DFT results

Crystal	System	Functional	Remark	Result
SiMe3(OH) adsorbed on bare Cu(111)	coverage 1.14 per nm², intact	r2SCAN+rVV10	-	surface distortion energy 0.04 eV; adsorbate preparation energy 0.04 eV; interaction energy of adsorbate and substrate frozen in their adsorbed geometries -0.82 eV; adsorption energy contribution from nonlocal vdW correlation -0.39 eV
EtI adsorbed on α-cristobalite SiO2(101) with 2.4 OSiMe3 and 2.4 OH per nm²	non-dissociative adsorption, θ = 0.61 nm⁻²	r2SCAN+rVV10	one of several forms of this termination	surface distortion energy 0.01 eV; adsorbate preparation energy 0.00 eV; interaction energy of adsorbate and substrate frozen in their adsorbed geometries -0.45 eV; adsorption energy contribution from nonlocal vdW correlation -0.30 eV
NH3 adsorbed on chlorinated α-Al2O3(0001), with 5.1 terminal Cl and 5.1 bridging OH per nm²	non-dissociative adsorption, θ = 0.73 nm⁻²	r2SCAN+rVV10	at best metastable, as a reacted form is lower in r2SCAN+rVV10	surface distortion energy 1.12 eV; adsorbate preparation energy 0.00 eV; interaction energy of adsorbate and substrate frozen in their adsorbed geometries -2.15 eV; adsorption energy contribution from nonlocal vdW correlation -0.20 eV; zero-point energy change upon adsorption (ΔZPE) 0.14 eV; highest harmonic wavenumber of the adsorbate 3509 cm⁻¹
WOCl₄ adsorbate on a clean NiSi(010) substrate, space group Pnma (No. 62, standard setting), b shortest	non-dissociative adsorption, θ = 0.89 nm⁻²	r2SCAN+rVV10	the thin slab distorts; the surface is metastable, as it has a lower form; at best metastable, as a reacted form is lower in r2SCAN+rVV10	surface distortion energy 0.43 eV; adsorbate preparation energy 3.14 eV; interaction energy of adsorbate and substrate frozen in their adsorbed geometries -7.05 eV; adsorption energy contribution from nonlocal vdW correlation -0.67 eV; zero-point energy change upon adsorption (ΔZPE) 0.01 eV; highest harmonic wavenumber of the adsorbate 782 cm⁻¹
Pt(MeCp)Me3 adsorbed on Si(100)-(2×1), with one OH and one H on each dimer, and every OH on the same side of the row	non-dissociative adsorption, θ = 0.85 nm⁻²	r2SCAN+rVV10	-	surface distortion energy 0.03 eV; adsorbate preparation energy 0.01 eV; interaction energy of adsorbate and substrate frozen in their adsorbed geometries -0.68 eV; adsorption energy contribution from nonlocal vdW correlation -0.43 eV
SiMe3(NHSiMe3) adsorbed on bare RuO2(110)	non-dissociative adsorption, θ = 0.85 nm⁻²	r2SCAN+rVV10	the slab's magnetism is unchecked; the slab's magnetism is probably much exaggerated	surface distortion energy 0.24 eV; adsorbate preparation energy 0.74 eV; interaction energy of adsorbate and substrate frozen in their adsorbed geometries -3.33 eV; adsorption energy contribution from nonlocal vdW correlation -0.93 eV
NF3 adsorbed on Ru(0001), with a full layer of H in fcc hollows	coverage 0.99 per nm², intact	r2SCAN+rVV10	-	surface distortion energy 0.00 eV; adsorbate preparation energy 0.00 eV; interaction energy of adsorbate and substrate frozen in their adsorbed geometries -0.21 eV; adsorption energy contribution from nonlocal vdW correlation -0.17 eV; zero-point energy change upon adsorption (ΔZPE) 0.01 eV; highest harmonic wavenumber of the adsorbate 1040 cm⁻¹
phenol adsorbed on a free monolayer of MoS2	non-dissociative adsorption, θ = 0.72 nm⁻²	r2SCAN+rVV10	-	surface distortion energy 0.00 eV; adsorbate preparation energy 0.00 eV; interaction energy of adsorbate and substrate frozen in their adsorbed geometries -0.58 eV; adsorption energy contribution from nonlocal vdW correlation -0.39 eV
acetic acid adsorbed on bare α-MoO3(010)	non-dissociative adsorption, θ = 0.77 nm⁻²	r2SCAN+rVV10	-	surface distortion energy 0.08 eV; adsorbate preparation energy 0.03 eV; interaction energy of adsorbate and substrate frozen in their adsorbed geometries -0.67 eV; adsorption energy contribution from nonlocal vdW correlation -0.24 eV
EtOH adsorbed on fluorinated rutile TiO2(110), with 5.2 terminal F and 5.2 bridging F per nm²	coverage 0.87 per nm², intact	r2SCAN+rVV10	the surface is metastable, as it has a lower form	surface distortion energy 1.00 eV; adsorbate preparation energy 0.05 eV; interaction energy of adsorbate and substrate frozen in their adsorbed geometries -1.73 eV; adsorption energy contribution from nonlocal vdW correlation -0.30 eV
SOCl₂ adsorbate on dimerized Si₀.₅Ge₀.₅(100), 2×1 reconstruction, every dimer atom carrying exactly one H	non-dissociative adsorption, θ = 0.82 nm⁻²	r2SCAN+rVV10	one random arrangement of the alloy; at best metastable, as a reacted form is lower in r2SCAN+rVV10	surface distortion energy 0.01 eV; adsorbate preparation energy 0.00 eV; interaction energy of adsorbate and substrate frozen in their adsorbed geometries -0.37 eV; adsorption energy contribution from nonlocal vdW correlation -0.24 eV; zero-point energy change upon adsorption (ΔZPE) 0.01 eV; highest harmonic wavenumber of the adsorbate 1240 cm⁻¹
O3 adsorbed on hydroxylated monoclinic HfO2(-111), with 2.3 terminal OH, 2.3 bridging OH and 2.3 H2O per nm²	coverage 0.76 per nm², intact	r2SCAN+rVV10	-	surface distortion energy 0.17 eV; adsorbate preparation energy 0.05 eV; interaction energy of adsorbate and substrate frozen in their adsorbed geometries -1.10 eV; adsorption energy contribution from nonlocal vdW correlation -0.26 eV; zero-point energy change upon adsorption (ΔZPE) 0.05 eV; highest harmonic wavenumber of the adsorbate 1161 cm⁻¹
AlMe2Cl adsorbed on amorphous Ta2O5 with 4.7 OH per nm²	non-dissociative adsorption, θ = 0.79 nm⁻²	r2SCAN+rVV10	one small patch, and a learned potential made the glass; the surface is metastable, as it has a lower form	surface distortion energy 1.08 eV; adsorbate preparation energy 0.77 eV; interaction energy of adsorbate and substrate frozen in their adsorbed geometries -3.98 eV; adsorption energy contribution from nonlocal vdW correlation -0.41 eV
GaCl₃ adsorbate on a clean bixbyite In₂O₃(111) slab	non-dissociative adsorption, θ = 0.56 nm⁻²	r2SCAN+rVV10	-	surface distortion energy 0.46 eV; adsorbate preparation energy 0.97 eV; interaction energy of adsorbate and substrate frozen in their adsorbed geometries -4.30 eV; adsorption energy contribution from nonlocal vdW correlation -0.39 eV; zero-point energy change upon adsorption (ΔZPE) 0.02 eV; highest harmonic wavenumber of the adsorbate 441 cm⁻¹
SiMe3(NHSiMe3) adsorbed on diamond(100)-(2×1), with one H on each dimer atom	non-dissociative adsorption, θ = 0.99 nm⁻²	r2SCAN+rVV10	-	surface distortion energy 0.00 eV; adsorbate preparation energy 0.02 eV; interaction energy of adsorbate and substrate frozen in their adsorbed geometries -0.56 eV; adsorption energy contribution from nonlocal vdW correlation -0.50 eV
ZnEt2 adsorbed on amorphous Si3N4 with 4.3 NH2 and 4.3 NH per nm²	non-dissociative adsorption, θ = 0.43 nm⁻²	r2SCAN+rVV10	one small patch, and a learned potential made the glass; the surface is metastable, as it has a lower form	surface distortion energy 0.25 eV; adsorbate preparation energy 0.43 eV; interaction energy of adsorbate and substrate frozen in their adsorbed geometries -1.75 eV; adsorption energy contribution from nonlocal vdW correlation -0.40 eV
PH₃ adsorbate on a clean amorphous InGaZnO₄ substrate	non-dissociative adsorption, θ = 0.86 nm⁻²	r2SCAN+rVV10	one small patch, and a learned potential made the glass	surface distortion energy 0.30 eV; adsorbate preparation energy 0.10 eV; interaction energy of adsorbate and substrate frozen in their adsorbed geometries -1.58 eV; adsorption energy contribution from nonlocal vdW correlation -0.15 eV; zero-point energy change upon adsorption (ΔZPE) 0.09 eV; highest harmonic wavenumber of the adsorbate 2509 cm⁻¹
adsorbed TaCl₅ on hydroxylated bixbyite-type Y₂O₃(111), 3.1 bridging OH/nm²	non-dissociative adsorption, θ = 0.52 nm⁻²	r2SCAN+rVV10	at best metastable, as a reacted form is lower in r2SCAN+rVV10; a bond of the surface opens	surface distortion energy 2.02 eV; adsorbate preparation energy 1.46 eV; interaction energy of adsorbate and substrate frozen in their adsorbed geometries -7.64 eV; adsorption energy contribution from nonlocal vdW correlation -0.55 eV; zero-point energy change upon adsorption (ΔZPE) 0.01 eV; highest harmonic wavenumber of the adsorbate 365 cm⁻¹
SiH₂/Ge(100)-p(2×2), clean surface with buckled dimers	non-dissociative adsorption, θ = 0.78 nm⁻²	r2SCAN+rVV10	-	surface distortion energy 0.67 eV; adsorbate preparation energy 0.29 eV; interaction energy of adsorbate and substrate frozen in their adsorbed geometries -4.17 eV; adsorption energy contribution from nonlocal vdW correlation -0.15 eV; zero-point energy change upon adsorption (ΔZPE) 0.14 eV; highest harmonic wavenumber of the adsorbate 2212 cm⁻¹
N adsorbed on a freestanding WS₂ monolayer	adsorbate density 0.72 nm^-2	r2SCAN+rVV10	at best metastable, as a reacted form is lower in r2SCAN+rVV10	surface distortion energy 1.12 eV; interaction energy of adsorbate and substrate frozen in their adsorbed geometries -2.11 eV; adsorption energy contribution from nonlocal vdW correlation -0.16 eV; zero-point energy change upon adsorption (ΔZPE) 0.13 eV; highest harmonic wavenumber of the adsorbate 837 cm⁻¹
HF adsorbate on hydroxylated hexagonal wurtzite ZnO(10-10) with surface densities of 3.0 nm⁻² terminal OH, 3.0 nm⁻² bridging OH and 3.0 nm⁻² H₂O	non-dissociative adsorption, θ = 0.75 nm⁻²	r2SCAN+rVV10	at best metastable, as a reacted form is lower in r2SCAN+rVV10	surface distortion energy 0.45 eV; adsorbate preparation energy 0.42 eV; interaction energy of adsorbate and substrate frozen in their adsorbed geometries -1.71 eV; adsorption energy contribution from nonlocal vdW correlation -0.06 eV; zero-point energy change upon adsorption (ΔZPE) 0.05 eV; highest harmonic wavenumber of the adsorbate 1794 cm⁻¹
SiH3(NEt2) adsorbed on bare Co(0001)	non-dissociative adsorption, θ = 1.19 nm⁻²	r2SCAN+rVV10	partly dissociated, with a bond stretched by over 18%; at best metastable, as a reacted form is lower in r2SCAN+rVV10	surface distortion energy 0.16 eV; adsorbate preparation energy 2.08 eV; interaction energy of adsorbate and substrate frozen in their adsorbed geometries -4.73 eV; adsorption energy contribution from nonlocal vdW correlation -0.71 eV
HCl adsorbed on AlN(0001) with NH₂ on 3/4 of the top Al atoms and NH₃ on the remaining 1/4	non-dissociative adsorption, θ = 1.00 nm⁻²	r2SCAN+rVV10	the slab has an unscreened polarization field; at best metastable, as a reacted form is lower in r2SCAN+rVV10	surface distortion energy 0.00 eV; adsorbate preparation energy 0.00 eV; interaction energy of adsorbate and substrate frozen in their adsorbed geometries -0.16 eV; adsorption energy contribution from nonlocal vdW correlation -0.09 eV; zero-point energy change upon adsorption (ΔZPE) 0.03 eV; highest harmonic wavenumber of the adsorbate 2926 cm⁻¹
SiH2(NEt2)2 adsorbed on bare MgO(100)	non-dissociative adsorption, θ = 0.57 nm⁻²	r2SCAN+rVV10	-	surface distortion energy 0.49 eV; adsorbate preparation energy 1.90 eV; interaction energy of adsorbate and substrate frozen in their adsorbed geometries -4.27 eV; adsorption energy contribution from nonlocal vdW correlation -0.72 eV
H2O adsorbed on GaN(10-10), with one NH2 on each top Ga and one H on each top N	coverage 1.01 per nm², intact	r2SCAN+rVV10	-	surface distortion energy 0.21 eV; adsorbate preparation energy 0.08 eV; interaction energy of adsorbate and substrate frozen in their adsorbed geometries -0.87 eV; adsorption energy contribution from nonlocal vdW correlation -0.11 eV; zero-point energy change upon adsorption (ΔZPE) 0.07 eV; highest harmonic wavenumber of the adsorbate 3846 cm⁻¹
GeH4 adsorbed on bare C54-TiSi2(001)	coverage 0.64 per nm², intact	r2SCAN+rVV10	partly dissociated, with a bond stretched by over 18%; the thin slab distorts; the surface is metastable, as it has a lower form; at best metastable, as a reacted form is lower in r2SCAN+rVV10	surface distortion energy 0.31 eV; adsorbate preparation energy 2.33 eV; interaction energy of adsorbate and substrate frozen in their adsorbed geometries -3.22 eV; adsorption energy contribution from nonlocal vdW correlation -0.24 eV; zero-point energy change upon adsorption (ΔZPE) -0.03 eV; highest harmonic wavenumber of the adsorbate 2020 cm⁻¹
NF₃ on O-terminated TiN(111), with 1 ML O in the next-layer N sites and 1/3 of the O atoms capped by H	non-dissociative adsorption, θ = 1.08 nm⁻²	r2SCAN+rVV10	an idealized termination; at best metastable, as a reacted form is lower in r2SCAN+rVV10	surface distortion energy 0.00 eV; adsorbate preparation energy 0.00 eV; interaction energy of adsorbate and substrate frozen in their adsorbed geometries -0.26 eV; adsorption energy contribution from nonlocal vdW correlation -0.15 eV; zero-point energy change upon adsorption (ΔZPE) 0.01 eV; highest harmonic wavenumber of the adsorbate 1041 cm⁻¹
SiMe3(OEt) adsorbed on bare Mo(110)	non-dissociative adsorption, θ = 0.89 nm⁻²	r2SCAN+rVV10	-	surface distortion energy 0.11 eV; adsorbate preparation energy 0.21 eV; interaction energy of adsorbate and substrate frozen in their adsorbed geometries -1.45 eV; adsorption energy contribution from nonlocal vdW correlation -0.66 eV
HCl adsorbed on zinc-blende ZnS(110), with one H2S for each top Zn, a third of them split into SH and H	non-dissociative adsorption, θ = 0.82 nm⁻²	r2SCAN+rVV10	the surface is metastable, as it has a lower form; at best metastable, as a reacted form is lower in r2SCAN+rVV10	surface distortion energy 0.12 eV; adsorbate preparation energy 0.12 eV; interaction energy of adsorbate and substrate frozen in their adsorbed geometries -0.70 eV; adsorption energy contribution from nonlocal vdW correlation -0.12 eV; zero-point energy change upon adsorption (ΔZPE) 0.03 eV; highest harmonic wavenumber of the adsorbate 1797 cm⁻¹